Crystal, Case, Theory, Remark, Result
amorphous 2:3:1 indium-gallium-zinc oxide, "O atom (bonded to 1 Ga and 2 Zn; 3.82 Å from the defect) at an O vacancy holding one H (charge +1; as H on metal; the missing O was bonded to 1 In and 2 Ga; nearest metals Ga at 1.8 Å, In at 1.9 Å, Ga at 2.8 Å, Ga at 3.3 Å and Ga at 3.4 Å)", LAK on r2SCAN geometries, such values missed their lab check; a learned potential made the glass, ¹⁷O quadrupolar coupling constant C_Q 4.12 MHz
amorphous In-Zn mixed oxide with a molar In-to-Zn ratio of 1:1, "O atom (bonded to 2 In and 2 Zn at 1.93 to 2.20 Å) (the higher in coupling of 2 such), defect-free, melt-quenched sample 7", LAK on r2SCAN geometries, such values missed their lab check; a learned potential made the glass, ¹⁷O quadrupolar coupling constant C_Q 1.28 MHz
amorphous In-Ga mixed oxide with a molar In-to-Ga ratio of 1:1, "O atom (bonded to 1 In and 2 Ga; 3.69 Å from the defect) at interstitial H (charge -1; as a hydroxyl; nearest metals Ga at 2.6 Å, In at 2.7 Å, In at 2.9 Å, In at 2.9 Å and Ga at 2.9 Å)", HSE06 on r2SCAN geometries, "such values missed their lab check; a learned potential made the glass; metals trap two of the electrons, and in HSE06 such forms are almost never as stable as charge +1", ¹⁷O quadrupolar coupling constant C_Q 6.62 MHz
amorphous 5:1:6 indium-gallium-zinc oxide, "O atom (bonded to 1 In and 2 Zn; to 2 In and 2 Zn without the defect; 3.43 Å from the defect) at an O vacancy with one H 2.6 Å away (charge -1; as H on metal; the missing O was bonded to 2 In and 2 Zn; the metals nearest to the vacant site are In at 1.6 Å, In at 1.9 Å, Zn at 2.6 Å, Zn at 2.7 Å and Zn at 2.9 Å)", r²SCAN, "such values missed their lab check; a learned potential made the glass; it may ionize in a larger cell; metals trap two of the electrons, and in HSE06 such forms are almost never as stable as charge +1", ¹⁷O quadrupolar coupling constant C_Q 4.11 MHz; EFG asymmetry parameter η 0.48
amorphous In-Zn oxide (In:Zn = 1:2), "O atom (bonded to 3 In and 1 Zn at 2.01 to 2.19 Å), defect-free, quenched sample 7", LAK on r2SCAN geometries, "such values missed their lab check; a learned potential made the glass; the sign means little, as η is near 1", ¹⁷O quadrupolar coupling constant C_Q -1.22 MHz
amorphous In-Ga mixed oxide with a molar In-to-Ga ratio of 1:2, "O atom (bonded to 2 In and 2 Ga at 1.85 to 2.21 Å), defect-free, melt-quenched sample 5", r2SCAN with semicore states, such values missed their lab check; a learned potential made the glass, ¹⁷O quadrupolar coupling constant C_Q -2.04 MHz
amorphous In-Ga mixed oxide with a molar In-to-Ga ratio of 2:1, "O atom (bonded to 2 In and 2 Ga; 3.31 Å from the defect) at an O vacancy (charge 0; the missing O was bonded to 1 In and 2 Ga; nearest metals In at 1.5 Å, Ga at 1.9 Å, In at 3.2 Å, Ga at 3.2 Å and Ga at 3.4 Å)", HSE06 on r2SCAN geometries, such values missed their lab check; a learned potential made the glass; includes a lasting rearrangement of the glass, ¹⁷O quadrupolar coupling constant C_Q -2.45 MHz
amorphous 4:1:1 indium-gallium-zinc oxide, "O atom (bonded to 3 In; 3.39 Å from the defect) at interstitial H (charge -1; as a hydroxyl; nearest metals In at 2.6 Å, In at 2.6 Å, In at 2.7 Å, Ga at 3.1 Å and In at 3.1 Å)", HSE06 on r2SCAN geometries, "such values missed their lab check; a learned potential made the glass; metals trap two of the electrons, and in HSE06 such forms are almost never as stable as charge +1; includes a lasting rearrangement of the glass", ¹⁷O quadrupolar coupling constant C_Q 5.20 MHz
amorphous 1:2:1 indium-gallium-zinc oxide, "O atom (of a hydroxyl; neighbours Ga at 1.99 Å (which has 5 O), Zn at 2.25 Å (4 O), In at 2.28 Å (6 O); H at 1.003 Å; 1.0 Å from the defect) at interstitial H (charge +1; as a hydroxyl; nearest metals Zn at 2.3 Å, In at 2.4 Å, Ga at 2.6 Å, In at 2.6 Å and Ga at 2.8 Å)", LAK on r2SCAN geometries, such values missed their lab check; a learned potential made the glass, ¹⁷O quadrupolar coupling constant C_Q -4.68 MHz; EFG asymmetry parameter η 0.58
amorphous 1:1:2 indium-gallium-zinc oxide, "O atom (bonded to 1 Ga and 3 Zn; 2.71 Å from the defect) at an O vacancy with one H 3.4 Å away (charge -1; as H on metal; the missing O was bonded to 1 Ga and 3 Zn; the metals nearest to the vacant site are Zn at 1.5 Å, Ga at 1.6 Å, Zn at 2.8 Å, Zn at 3.3 Å and Zn at 3.4 Å)", r²SCAN, "such values missed their lab check; a learned potential made the glass; metals trap two of the electrons, and in HSE06 such forms are almost never as stable as charge +1", ¹⁷O quadrupolar coupling constant C_Q 2.36 MHz; EFG asymmetry parameter η 0.78
amorphous In-Zn mixed oxide with a molar In-to-Zn ratio of 1:5, "O atom (bonded to 4 Zn at 1.96 to 2.08 Å) (the higher in coupling of 2 such), defect-free, melt-quenched sample 5", r2SCAN with semicore states, such values missed their lab check; a learned potential made the glass, ¹⁷O quadrupolar coupling constant C_Q -2.16 MHz
amorphous 1:3:6 indium-gallium-zinc oxide, "O atom (bonded to 2 Ga and 1 Zn; 3.29 Å from the defect) at interstitial H (charge -1; as H on metal; nearest metals Ga at 1.6 Å, Ga at 2.0 Å, Ga at 2.9 Å, In at 3.0 Å and Zn at 3.3 Å)", LAK on r2SCAN geometries, such values missed their lab check; a learned potential made the glass; usually not the lowest form at this charge, ¹⁷O quadrupolar coupling constant C_Q 5.15 MHz
amorphous 3:1:1 indium-gallium-zinc oxide, "O atom (bonded to 4 In; 2.66 Å from the defect) at an O vacancy holding two H (charge 0; as two H on metals; the missing O was bonded to 4 In; nearest metals In at 2.1 Å, In at 2.2 Å, In at 2.4 Å, In at 2.6 Å and In at 3.8 Å)", LAK on r2SCAN geometries, such values missed their lab check; a learned potential made the glass; the structure isn't a minimum in HSE06, ¹⁷O quadrupolar coupling constant C_Q 3.41 MHz
amorphous Ga-Zn oxide (Ga:Zn = 5:1), "O atom (neighbours Ga at 1.82 Å (which has 4 O), Ga at 1.89 Å (5 O), Ga at 1.94 Å (5 O); 3.33 Å from the defect) at interstitial H (charge -1; as H on metal; nearest metals Zn at 1.7 Å, Ga at 1.7 Å, Ga at 2.6 Å, Ga at 2.6 Å and Ga at 3.3 Å)", HSE06 on r2SCAN geometries, such values missed their lab check; a learned potential made the glass; usually not the lowest form at this charge, ¹⁷O quadrupolar coupling constant C_Q 4.70 MHz; EFG asymmetry parameter η 0.43
amorphous In-Ga-Zn oxide (In:Ga:Zn = 5:1:3), "O atom (bonded to 2 In and 2 Zn; 2.92 Å from the defect) at two interstitial H from a split H2 (charge 0; as one H on metal and a hydroxyl; the metals nearest to either H are Zn at 1.7 Å, Zn at 2.0 Å, In at 2.5 Å, In at 2.6 Å and In at 2.6 Å)", HSE06 on r2SCAN geometries, such values missed their lab check; a learned potential made the glass, ¹⁷O quadrupolar coupling constant C_Q 3.76 MHz
amorphous In-Ga-Zn oxide (In:Ga:Zn = 1:3:2), "O atom (bonded to 1 In, 2 Ga and 1 Zn; 3.21 Å from the defect) at interstitial H (charge -1; as a hydroxyl; nearest metals Ga at 2.4 Å, Zn at 2.4 Å, In at 2.7 Å, Ga at 3.0 Å and Ga at 3.0 Å)", r²SCAN, "such values missed their lab check; a learned potential made the glass; metals trap two of the electrons, and in HSE06 such forms are almost never as stable as charge +1", ¹⁷O quadrupolar coupling constant C_Q 2.75 MHz; EFG asymmetry parameter η 0.81
amorphous 2:1:3 indium-gallium-zinc oxide, "O atom (bonded to 1 In, 1 Ga and 1 Zn; 2.57 Å from the defect) at an O vacancy holding one H (charge -1; as H on metal; the missing O was bonded to 2 In and 1 Ga; nearest metals In at 1.9 Å, Ga at 1.9 Å, In at 2.4 Å, Zn at 2.6 Å and Zn at 3.3 Å)", r²SCAN, "such values missed their lab check; a learned potential made the glass; it may ionize in a larger cell; metals trap two of the electrons, and in HSE06 such forms are almost never as stable as charge +1", ¹⁷O quadrupolar coupling constant C_Q 4.32 MHz; EFG asymmetry parameter η 0.68
amorphous In-Ga mixed oxide with a molar In-to-Ga ratio of 1:5, "O atom (bonded to 3 Ga; 3.15 Å from the defect) at an O vacancy holding one H (charge -1; as H on metal; the missing O was bonded to 1 In and 2 Ga; nearest metals Ga at 1.4 Å, Ga at 1.6 Å, In at 2.4 Å, Ga at 2.8 Å and Ga at 3.4 Å)", LAK on r2SCAN geometries, "such values missed their lab check; a learned potential made the glass; metals trap two of the electrons, and in HSE06 such forms are almost never as stable as charge +1", ¹⁷O quadrupolar coupling constant C_Q 4.11 MHz
amorphous Ga-Zn oxide (Ga:Zn = 1:5), "O atom (bonded to 1 Ga and 2 Zn at 1.84 to 1.91 Å), defect-free, quenched sample 4", LAK on r2SCAN geometries, such values missed their lab check; a learned potential made the glass, ¹⁷O quadrupolar coupling constant C_Q 4.88 MHz
amorphous In-Ga-Zn oxide (In:Ga:Zn = 3:2:1), "O atom (bonded to 1 In, 1 Ga and 1 Zn at 1.83 to 2.15 Å), defect-free, quenched sample 3", r2SCAN with semicore states, such values missed their lab check; a learned potential made the glass, ¹⁷O quadrupolar coupling constant C_Q 4.74 MHz
amorphous 1:1:4 indium-gallium-zinc oxide, "O atom (bonded to 4 Zn; 2.99 Å from the defect) at an O vacancy with one H 4.2 Å away (charge -1; as H on metal; the missing O was bonded to 4 Zn; the metals nearest to the vacant site are Zn at 1.5 Å, Zn at 1.7 Å, In at 2.1 Å, Zn at 2.7 Å and Zn at 3.3 Å)", HSE06 on r2SCAN geometries, "such values missed their lab check; a learned potential made the glass; it may ionize in a larger cell; metals trap two of the electrons, and in HSE06 such forms are almost never as stable as charge +1", ¹⁷O quadrupolar coupling constant C_Q -2.24 MHz
amorphous In-Zn mixed oxide with a molar In-to-Zn ratio of 5:1, "O atom (of a hydroxyl; neighbours In at 2.09 Å (which has 5 O), In at 2.16 Å (6 O); H at 0.978 Å; 0.98 Å from the defect) at an O vacancy holding two H (charge +2; as one H on metal and a hydroxyl; the missing O was bonded to 2 In and 1 Zn; nearest metals Zn at 1.8 Å, In at 2.2 Å, In at 2.5 Å, In at 3.4 Å and In at 3.4 Å)", LAK on r2SCAN geometries, such values missed their lab check; a learned potential made the glass, ¹⁷O quadrupolar coupling constant C_Q -5.90 MHz; EFG asymmetry parameter η 0.72
amorphous Ga-Zn mixed oxide with a molar Ga-to-Zn ratio of 1:1, "O atom (bonded to 1 Ga and 3 Zn; to 4 Zn without the defect; 3.56 Å from the defect) at an O vacancy (charge +2; the missing O was bonded to 1 Ga and 2 Zn; nearest metals Zn at 1.9 Å, Ga at 2.4 Å, Zn at 2.4 Å, Ga at 2.7 Å and Zn at 2.8 Å)", r²SCAN, such values missed their lab check; a learned potential made the glass, ¹⁷O quadrupolar coupling constant C_Q 3.36 MHz; EFG asymmetry parameter η 0.55
amorphous 1:4:1 indium-gallium-zinc oxide, "O atom (bonded to 1 In, 1 Ga and 1 Zn; 2.65 Å from the defect) at an O vacancy (charge +2; the missing O was bonded to 1 In and 2 Ga; nearest metals Ga at 2.1 Å, In at 2.1 Å, Ga at 2.6 Å, Ga at 3.0 Å and In at 3.5 Å)", r²SCAN, such values missed their lab check; a learned potential made the glass, ¹⁷O quadrupolar coupling constant C_Q 5.81 MHz; EFG asymmetry parameter η 0.36
amorphous Ga-Zn oxide (Ga:Zn = 2:1), "O atom (bonded to 2 Ga and 1 Zn at 1.84 to 2.09 Å), defect-free, quenched sample 4", LAK on r2SCAN geometries, such values missed their lab check; a learned potential made the glass, ¹⁷O quadrupolar coupling constant C_Q 5.38 MHz
amorphous In-Ga-Zn oxide (In:Ga:Zn = 10:1:1), "O atom (bonded to 2 In, 1 Ga and 1 Zn; 3.17 Å from the defect) at interstitial H (charge -1; as H on metal; nearest metals Zn at 1.9 Å, Ga at 2.0 Å, In at 2.1 Å, In at 3.1 Å and In at 3.1 Å)", LAK on r2SCAN geometries, such values missed their lab check; a learned potential made the glass; usually not the lowest form at this charge, ¹⁷O quadrupolar coupling constant C_Q 3.92 MHz
amorphous Ga-Zn mixed oxide with a molar Ga-to-Zn ratio of 1:2, "O atom (bonded to 1 Ga and 2 Zn; to 1 Ga and 3 Zn without the defect; 2.89 Å from the defect) at an O vacancy (charge 0; the missing O was bonded to 1 Ga and 3 Zn; nearest metals Zn at 1.4 Å, Zn at 1.8 Å, Zn at 1.8 Å, Ga at 3.2 Å and Zn at 3.2 Å)", HSE06 on r2SCAN geometries, "such values missed their lab check; a learned potential made the glass; includes a lasting rearrangement of the glass; the sign means little, as η is near 1", ¹⁷O quadrupolar coupling constant C_Q -3.98 MHz
amorphous form of Ga2O3, "O atom (bonded to 3 Ga; 2.44 Å from the defect) at an O vacancy with one H 2.6 Å away (charge -1; as H on metal; the missing O was bonded to 4 Ga; the metals nearest to the vacant site are Ga at 1.5 Å, Ga at 1.8 Å, Ga at 2.3 Å, Ga at 2.3 Å and Ga at 3.3 Å)", r²SCAN, such values missed their lab check; a learned potential made the glass; metals trap two of the electrons, ¹⁷O quadrupolar coupling constant C_Q 7.45 MHz; EFG asymmetry parameter η 0.12
amorphous In-Zn mixed oxide with a molar In-to-Zn ratio of 1:3, "O atom (bonded to 3 In and 1 Zn at 2.07 to 2.26 Å), defect-free, melt-quenched sample 6", LAK on r2SCAN geometries, such values missed their lab check; a learned potential made the glass, ¹⁷O quadrupolar coupling constant C_Q -2.14 MHz
amorphous In-Ga mixed oxide with a molar In-to-Ga ratio of 3:1, "O atom (bonded to 4 In; 3.56 Å from the defect) at an O vacancy (charge +2; the missing O was bonded to 3 In and 1 Ga; nearest metals In at 2.1 Å, In at 2.2 Å, In at 2.6 Å, Ga at 2.6 Å and In at 3.6 Å)", r²SCAN, such values missed their lab check; a learned potential made the glass, ¹⁷O quadrupolar coupling constant C_Q 2.47 MHz; EFG asymmetry parameter η 0.26
amorphous form of In2O3, "O atom (bonded to 4 In; 3.54 Å from the defect) at interstitial H (charge +1; as a hydroxyl; nearest metals In at 2.5 Å, In at 2.6 Å, In at 2.7 Å, In at 2.8 Å and In at 3.0 Å)", HSE06 on r2SCAN geometries, such values missed their lab check; a learned potential made the glass, ¹⁷O quadrupolar coupling constant C_Q -1.95 MHz
a-InGaZnO4 at a low density of 5.53 g/cm³, "O atom (bonded to 1 In and 2 Ga; 3.82 Å from the defect) at two interstitial H from a split H2 (charge 0; as one H on metal and a hydroxyl; the metals nearest to either H are Zn at 1.7 Å, Zn at 1.7 Å, Zn at 2.3 Å, Ga at 2.4 Å and Ga at 2.6 Å)", r²SCAN, such values missed their lab check; a learned potential made the glass, ¹⁷O quadrupolar coupling constant C_Q 5.47 MHz; EFG asymmetry parameter η 0.54